DFT results

Q: What does DFT-HSE06 give for InGa2Al3Sb4P2 (space group P1) (remark: doubtful: it includes the strain energy of another functional's geometry)?
A: The energy of mixing ΔE_mix (reference states: InGa2Al3Sb6 and InGa2Al3P6, both in space group R3) is 45.07 meV/atom.

Task: estimate the DFT-HSE06 result for InGa2Al3SbP5 (space group R3, rhombohedral) (remark: doubtful: it includes the strain energy of another functional's geometry).
Answer: energy of mixing ΔE_mix (reference states: InGa2Al3Sb6 and InGa2Al3P6, both in space group R3) 33.23 meV/atom

Q: What does HSE12s give for InGa2Al3Sb2P4 (space group P1, triclinic) (remark: doubtful: it includes the strain energy of another functional's geometry)?
A: The energy of mixing ΔE_mix (reference states: InGa2Al3Sb6 and InGa2Al3P6, both in space group R3) is 43.71 meV/atom.